Calculated properties

Al1 Ba1 Ga1 Se4 (Ama2); r2SCAN; mean distance from Al to its 4 nearest neighbours: 2.403 Å
C1 Nb1 V2 (Cmcm), W$_{V}$, 1 in 12; HSE06; density of states within about 0.4 eV of the Fermi level: 0.300 states/eV per atom